Computed values

| compound | space group | system | method | remark | result |
|---|---|---|---|---|---|
| Al2SbAs | P-4m2 | Ni on Al's site, an ordered alloy | r²SCAN+rVV10 with HSE06 band edges | this method missed its lab check on levels | zero-phonon line for electron capture in charge state 0 0.78 eV; reorganisation energy λ for electron capture by a centre of charge 0 0.17 eV; ⟨ħω⟩ (e⁻ capture, initial q = 0) 32 meV; S (Huang–Rhys, lower bound) for e⁻ capture at q = 0 5.3; classical electron capture barrier ΔE_b (initial charge 0) 0.54 eV; emission FWHM at 300 K for electron capture in charge state 0 0.23 eV |
| hydrogen interstitial (H_i) in amorphous In-Si oxide with In:Si = 5:1 | - | 18 potential electron traps sampled, Fermi level at the conduction band bottom | DD-PBE0 | a learned potential made the glass; not checked against measurements | proportion of sites with equilibrium charge state +1 100 % |
| pre-reactive complex for the protonolysis reaction In(CH3)3 + CH3CH2OH → In(CH3CH2O)(CH3)2 + CH4 in the gas phase | - | in the singlet electronic state | PW6B95-D3(BJ)//ωB97X-D3(BJ) | not checked against measurements | ΔH_298 with respect to the isolated reactants -44.3 kJ/mol |
| Ti in place of one Ta atom 3.3 Å below the N-terminated ε-TaN(10-11) surface | - | - | rev-vdW-DF2 | - | z(Ti) − z(top atoms of clean surface) -3.31 Å; Ti displacement from the ideal lattice site 0.01 Å; nearest Ti–N separation 2.01 Å; nearest Ti–Ta separation 2.84 Å; Bader charge of the titanium atom 1.42 e; maximum host-atom displacement 0.04 Å |
| a-HfAl2O5 | - | reaction Al-O + HCl → Al-Cl + H-O of one molecule with one Al-O bond, at one 1.99 Å bond picked for a low transition state, with the attacked Al bonded to 5 O, and the leaving O to 2 Al and 1 Hf at angles of 86° and 130° to the bond, before the molecule comes | r²SCAN+rVV10 | a learned potential made the glass | Bader charge on the attacked Al atom 2.49 e; partial charge (Bader) on the leaving O -1.51 e |
| Si–O bond hydrolysis of Si(OH)3-OH in water | - | no explicit water beyond the model, etchant concentration 1 mol·L⁻¹, secondary associative path (not the lowest found) | PBE0-D3(BJ)/SMD//B3LYP-D4 | this method missed its lab check | largest free energy barrier at 25 °C measured from the reactants or any preceding minimum 137.2 kJ/mol |
| zinc-blende GaP | F-43m | Si on Ga's site next to Zn on Ga's site, charge 0, Cs symmetry, local vibrational mode: the 2nd highest of 3 | PBEsol at r²SCAN's lattice | - | vibrational wavenumber in the harmonic approximation using a cell with 64 sites and a single k point 443 cm^-1 |
| Ru | P6_3/mmc, no. 194 | foreign W atom on the (0001) crystal face, close-packed type A step with a fourfold microfacet, unreconstructed (01-19) vicinal slab, step types alternating between A and B, terraces of mean width 10.5 Å, 8.1 Å of step length per W atom, taking W substituted for a topmost-layer Ru at mid-terrace as the energy zero | DFT (PBEsol) | not checked against measurements | substitutional site energy at a step-edge Ru position 0.24 eV; relative energy of the solute on a first-layer Ru lattice site at the base of the step -0.24 eV; site energy of the solute adsorbed at the step, with a bulk reservoir for the extra ruthenium atom 0.54 eV; energy of the terrace adatom site, with the extra Ru atom at its bulk chemical potential 1.96 eV |
| zincblende Si0.5Ge0.5 | - | Co_Si defect, an ordered alloy, charge -1, spin 1, about Cs symmetry, nucleus: Co with 4 Ge at 2.36 to 2.41 Å, part of the defect and with the most spin | PBEsol on HSE06 geometries | - | atomic spin population (Voronoi partitioning) 1.355 electrons |
| O vacancy occupied by a single H atom in amorphous In-Ga-Mg-O (In:Ga:Mg = 1:1:1) | - | - | r2SCAN meta-GGA | a learned potential made the glass; not checked against measurements | spread (1σ) over sites in the reaction energy per H of H2 gas filling the vacancy, with charge 0 empty and +1 filled and the Fermi energy at the CBM 0.45 eV; spread (1σ) over sites in the reaction energy per H of H2 gas filling the vacancy, with charge +2 empty and +1 filled and the Fermi energy at the CBM 0.48 eV |
| OH⁻-induced cleavage of the Si-C bond of SiF3-CH2Cl in water (cluster model of an as-deposited or plasma-treated low-k film) | - | with 3 extra explicit water molecules and 1 M etchant, via an associative route | ωB97M-V/C-PCM//B3LYP-D4 | this method missed its lab check; no saddle was found, so a constrained structure stands in for it; in ωB97M-V/SMD it lies below a neighboring minimum, so is no barrier from that side | ΔG_TS1 referenced to the separate reactants (Si–O bond making and H transfer, T = 25 °C) 31.8 kJ/mol |
| a shorted capacitor of polar (Pca21) Hf0.5Zr0.5O2 (001) between Cu(110) electrodes | - | 8 cation planes thick, ordered alloy, fcc Cu strained to fit the film, abrupt single-domain model, polarization counted from cubic fluorite | r²SCAN+rVV10 | not checked against measurements | electric field in the film perpendicular to the interfaces (positive in the polarisation direction) 2.7 MV/cm |